First-principles data

Within r²SCAN+rVV10, Ba2S3 in I4_1md is found to have a n(Ba 5p) per atom summed over filled states of 6.0, an occupied Ba 5p band center relative to the valence band maximum of -12.18 eV, a n(S 3p) per atom summed over filled states of 5.0 and an occupied S 3p band center relative to the valence band maximum of -1.93 eV. GaMo3Te3 in P6_3/m was studied in r²SCAN+rVV10, where its n(Ga 4s) per atom summed over filled states equals 1.9, its barycentre of the filled part of the Ga 4s band referenced to the Fermi energy equals -5.22 eV, its n(Ga 4p) per atom summed over filled states equals 1.2, its n(Mo 4d) per atom summed over filled states equals 5.2, its barycentre of the filled part of the Mo 4d band referenced to the Fermi energy equals -3.09 eV and its n(Te 5s) per atom summed over filled states equals 1.7.